DFT results

* ZrNd2CaN4(101) (Fmm2, orthorhombic): r2SCAN surface energy 0.91 J/m²
* Cs2TeO4 (Pnma, orthorhombic): r²SCANh computed least direct gap 4.75 eV, computed band gap with spin-orbit coupling 4.75 eV, density 4.56 g/cm³, energy above competing phases -116 meV/atom
* USrBa2O6 (R-3, rhombohedral): r2SCAN volume 17.4 Å³ per atom
* LaGeBi (Cmcm, orthorhombic): PBEsol resistivity at 300 K of a square wire 8 nm wide, with spin-orbit coupling 42.1 μΩ cm
* Sn2Se3 (Pnma, orthorhombic): HSE06+D3 volume 25.1 Å³ per atom
* AlHf4C2 (P63/mmc, hexagonal): r²SCAN+rVV10 volume 16.3 Å³ per atom
* Ag3Rb3P2 (R-3m, rhombohedral), temperature: 600, doping: 19: r²SCAN with spin-orbit coupling conductivity mass with 10¹⁹ electrons per cm³ at 600 K 0.42 mₑ, peak power factor with electrons at 600 K for 10 fs 32.7 μW/(cm K²), peak power factor with electrons at 600 K for 10 fs along the best axis 35.9 μW/(cm K²), conductivity mass with 10¹⁹ holes per cm³ at 600 K 1.65 mₑ, peak power factor with holes at 600 K for 10 fs 36.5 μW/(cm K²), peak power factor with holes at 600 K for 10 fs along the best axis 45.0 μW/(cm K²)
* calcite-type VBO3: r²SCAN+DMFT at 600 K with no U on the anions photon energy at which an insulator's absorption reaches 5 per μm by DMFT 3.9 eV, solar absorptance of a 200 nm film by DMFT 32 %, absorption coefficient at 633 nm by DMFT 0.8 per μm, reflectance at 633 nm by DMFT 11 %